When SrGeSe2 in Cc, no. 9 is calculated with hybrid DFT (HSE06), the theoretical direct gap Eg^dir is 2.11 eV. When dimagnesium carbide in Fm-3m, no. 225 is calculated with DFT (r2SCAN), the shear elastic modulus is 89 GPa and the elastic modulus (E) is 205 GPa. We ran DFT (r2SCAN) on Fe7Co2 in P-3m1 and found that its mass density is 8.19 g/cc, its energy above the convex hull of competing phases is 11 meV/atom, its energy of cohesion is 4.79 eV atom⁻¹ and its total DOS at the Fermi energy is 0.33 per eV per atom. We ran DFT (r2SCAN) on PbMn2F6 in P-31m and found that its net magnetization is 0.00 μB per atom. In experiments on Bi2Fe4O9 (Pbam), the density is 6530 kg/m³. When Bi2Fe4O9 in Pbam is calculated with r²SCAN+U, the mass density is 6.35 g/cc and the energy above the convex hull of competing phases is 0 meV/atom. We ran hybrid DFT (HSE06) on Ca3Y4O9 in R32, no. 155 and found that its theoretical band-gap energy is 5.39 eV. When ScRhAu2 in P4/mmm, no. 123 is calculated with DFT (r2SCAN), the ΔHf is -0.72 eV atom⁻¹. When T2-MgAl2C2 is calculated with the RPA on formation and cohesion (on r²SCAN's orbitals), the energy of formation from the elements within the RPA is -0.27 eV atom⁻¹ and the E_coh (RPA) is 4.67 eV atom⁻¹. We ran DFT (r2SCAN) on Cu4MnSe4 in I-42m and found that its mass density is 5.95 g/cc, its energy above the convex hull of competing phases is 21 meV/atom, its energy of cohesion is 3.56 eV atom⁻¹ and its total DOS at the Fermi energy is 0.47 per eV per atom. When the HgCd2Se2S(100) surface in Cmc21, no. 36 is calculated with r²SCAN+rVV10, the surface energy is 0.38 J/m^2. We ran DFT (r2SCAN) on SrSi3 in I4/mmm, no. 139 and found that its shear elastic modulus is 47 GPa and its elastic modulus (E) is 111 GPa. When the Ni2PdP(130) surface in I-4, no. 82 (no spin) is calculated with DFT (r2SCAN), the vacuum work function is 4.65 eV. When BaIn2Sb4 (Pnma) is measured, the band gap is 0.1 eV (approximate). When BaIn2Sb4 in Pnma, no. 62 is calculated with r²SCAN+rVV10, the theoretical band-gap energy is 0.40 eV. We ran DFT (r2SCAN) on wolframite-type manganese tungstate and found that its shear elastic modulus is 56 GPa and its elastic modulus (E) is 149 GPa. We ran PBEsol+DMFT at 600 K with a fixed double counting, paramagnetic on FeNi5 in C2/m and found that its DMFT bandgap Eg in the PM phase is 0.0 eV, its maximum DMFT instantaneous local moment √⟨m_z²⟩ is 2.73 Bohr magnetons and its largest long-lived local moment along one axis in paramagnetic DMFT is 2.47 Bohr magnetons. When Zr5CuBi3 in P63/mcm, no. 193 is calculated with DFT (r2SCAN), the ΔHf is -0.48 eV atom⁻¹. We ran DFT (r2SCAN) on Mo4N3 in P63/mmc, no. 194 and found that its mass density is 9.28 g/cc, its energy above the convex hull of competing phases is 40 meV/atom, its energy of cohesion is 5.70 eV atom⁻¹ and its total DOS at the Fermi energy is 0.44 per eV per atom. When AlSiCN in P3m1 is calculated with AFQMC on the volume (against r²SCAN), the ΔV/V (AFQMC − DFT) is 0.7 %. We ran r²SCAN+rVV10 on K2CuCl4·2H2O in P42/mnm, no. 136 and found that its theoretical band-gap energy is 1.45 eV. We ran DFT (r2SCAN) on Ga2IrO6 in P42/mnm and found that its maximum local magnetic moment is 0.35 Bohr magnetons, its μ0M is 0.00 T, its absolute value of the spin polarization at EF is 0.00 % and its energy advantage of parallel spin alignment over the best alternative arrangement is -16 meV per magnetic atom. We ran DFT (r2SCAN) on Pu3Cu2Si3 in Cmcm, no. 63 and found that its shear elastic modulus is 53.7 GPa and its elastic modulus (E) is 134 GPa. When MnCoCuGe2 in Pmma, no. 51 (double counting: fixed, bands: pbesol, kelvin: 600) is calculated with PBEsol+DMFT at 600 K with a fixed double counting, the percentage of magnetic-ion-derived states at the poorer edge of the DMFT gap Eg, reported as 0 if Eg is zero or set by a wide band is 0.00 %. When the La3Sb2S(10-12) surface in P-3m1, no. 164 is calculated with DFT (r2SCAN), the vacuum work function is 3.10 eV. When CsCl-type SmCd in Pm-3m is calculated with DFT (r2SCAN), the ΔHf is -0.38 eV atom⁻¹. We ran DFT (r2SCAN) on the Cs2V4O9(001) surface in I-42d, no. 122 and found that its surface energy is 0.24 J/m^2. Experimentally, VB (Cmcm) has a band gap of 0 eV (metallic, no gap). We ran DFT (r2SCAN) on CrB-type VB in Cmcm and found that its theoretical band-gap energy is 0.00 eV. We ran DFT (r2SCAN) on Cu2BeSnSe4 in I-4, no. 82 and found that its ΔHf is -0.48 eV atom⁻¹. When Mn3C2 in R-3c is calculated with PBEsol+DMFT at 600 K with a fixed double counting, the percentage of magnetic-ion-derived states at the poorer edge of the DMFT gap Eg, reported as 0 if Eg is zero or set by a wide band is 0.00 %. When Tm4Mn4Sn7 in I4/mmm, no. 139 is calculated with DFT (r2SCAN), the ΔHf is -0.49 eV atom⁻¹. When the TiGa6(10-11) surface in P63/mmc, no. 194 is calculated with DFT (r2SCAN), the surface energy is 0.84 J/m^2. In experiments on GaN (P63mc), the band gap is 3.45 eV (wurtzite, 298 K). We ran G0W0 from r²SCAN, with r²SCAN's spin-orbit correction on gallium nitride (light: 405, lifetime: 1, gap: G0W0, bands: semilocal) and found that its theoretical absorber band gap in the cell is 3.50 eV. When Na3InZrSiO4(PO4)2 in Cc, no. 9 is calculated with hybrid DFT (HSE06), the theoretical band-gap energy is 5.78 eV.